Q: What does transition-state theory on HSE06-D3(BJ)//r2SCAN+rVV10 give for the reaction O-H* + SiMe(OMe)3 + H2O → O-SiMe(OMe)2* + MeOH + H2O (first ligand exchange) on α-cristobalite SiO2(101) with 4.9 single silanols per nm² (1.63 nm² cell) (remark: r2SCAN+rVV10 missed its lab check on barriers)?
A: The log_10 k(100 °C) for barrier crossing by the adsorbed reactant (k in s⁻¹) is -6.7, the log_10 k(200 °C) for barrier crossing by the adsorbed reactant (k in s⁻¹) is -3.0, the log_10 k(300 °C) for barrier crossing by the adsorbed reactant (k in s⁻¹) is -0.6 and the log_10 k(400 °C) for barrier crossing by the adsorbed reactant (k in s⁻¹) is 1.1.

Task: estimate the transition-state theory on HSE06-D3(BJ)//r2SCAN+rVV10 with a CCSD(T) cluster correction result for the reaction PH2* → PH* + H* (decomposition of an adsorbed fragment; the group's H moves to a surface C atom that is two bonds from its site) at two neighbouring top atoms (C-PH2 and bare C) on otherwise H-covered diamond(111) (calculated in a cell of 0.88 square nanometers) (remark: r2SCAN+rVV10 missed its lab check on barriers).
Answer: log₁₀[k(700 °C)/s⁻¹] for the barrier-crossing step 10.9, log₁₀[k(900 °C)/s⁻¹] for the barrier-crossing step 11.2 and log₁₀[k(1100 °C)/s⁻¹] for the barrier-crossing step 11.5